DFT results

Calculations on the (111) facet of cobalt (Co) in No. 225 (6.1 Å film) with GGA-PBE yield a DOS within ~0.2 eV of E_F of 1.309 states/eV per atom, a spin polarization P close to the Fermi level of -78.19 % and a highest spin moment of any atom of 1.699 Bohr magnetons.
With BLYP, we obtain for Pt1 Ru2 in No. 71 a DOS within ~0.2 eV of E_F of 0.864 states/eV per atom and an average electron speed at the Fermi level of 4.729 10⁵ m/s.
With revPBE, we obtain for the (100) facet of Ir1 O4 Rh1 in No. 65 (12.8 Å film) a DOS within ~0.2 eV of E_F of 0.707 states/eV per atom.
Calculations on the (11-20) facet of C1 P1 Ti1 W1 in No. 160 (4.7 Å film) with r2SCAN meta-GGA yield a DOS within ~0.2 eV of E_F of 0.518 states/eV per atom.
Calculations on the (110) facet of rock-salt tantalum carbide (15.7 Å film) with DFT-LDA yield a DOS within ~0.2 eV of E_F of 0.336 states/eV per atom.
Calculations on a 2D sheet of 1T-chromium ditelluride (4 layers) with rev-vdW-DF2 yield a DOS within ~0.2 eV of E_F of 0.555 states/eV per atom, a spin polarization P close to the Fermi level of 50.88 % and a highest spin moment of any atom of 2.692 Bohr magnetons.
With GGA-PBEsol, we obtain for Fe3Sn in Fm-3m a DOS within ~0.2 eV of E_F of 0.845 states/eV per atom, an average electron speed at the Fermi level of 3.367 10⁵ m/s, a spin polarization P close to the Fermi level of -33.82 %, a shear modulus (VRH average) of 50.09 GPa, an E_Hill of 137.0 GPa and a second-order elastic constant C11 of 188.5 GPa.
With GGA-PBE, we obtain for the (100) surface of NbWCr2N2 in P4/nmm (6.0 Å film) (remark: doubtful) a DOS within ~0.2 eV of E_F of 0.659 states/eV per atom.
With GGA-PBEsol, we obtain for the (100) facet of rutile vanadium dioxide (4.5 Å film) a DOS within ~0.2 eV of E_F of 0.394 states/eV per atom, a spin polarization P close to the Fermi level of 97.21 % and a highest spin moment of any atom of 1.020 Bohr magnetons.
Calculations on the (100) facet of Co2 Sb1 in No. 129 (3.7 Å film) with GGA-PBEsol yield a DOS within ~0.2 eV of E_F of 1.118 states/eV per atom, a spin polarization P close to the Fermi level of -67.17 % and a highest spin moment of any atom of 1.653 Bohr magnetons.
Calculations on the (0001) facet of vanadium digermanide (VGe2) in No. 180 (10.9 Å film) with GGA-PBEsol yield a DOS within ~0.2 eV of E_F of 0.775 states/eV per atom, a spin polarization P close to the Fermi level of 5.49 % and a highest spin moment of any atom of 1.226 Bohr magnetons.
Calculations on the (110) facet of Heusler Ni2MnSn in No. 225 (6.3 Å film) with GGA-PBEsol yield a DOS within ~0.2 eV of E_F of 0.587 states/eV per atom, a spin polarization P close to the Fermi level of -17.55 % and a highest spin moment of any atom of 3.774 Bohr magnetons.
Calculations on the (001) facet of α-zirconium monosilicide in No. 62 (7.9 Å film) with DFT-LDA yield a DOS within ~0.2 eV of E_F of 0.923 states/eV per atom.
With GGA-PBEsol, we obtain for a (110) film of NiAl (about 8 Å thick, with Ge for the outermost Al) a DOS within ~0.2 eV of E_F of 0.556 states/eV per atom.
Calculations on the (001) facet of iridium (Ir) (15.3 Å film) with r2SCAN meta-GGA yield a DOS within ~0.2 eV of E_F of 1.007 states/eV per atom.
Calculations on the (001) facet of B1 La1 N1 Ni1 in No. 129 (7.4 Å film) with vdW-DF2 yield a DOS within ~0.2 eV of E_F of 0.549 states/eV per atom.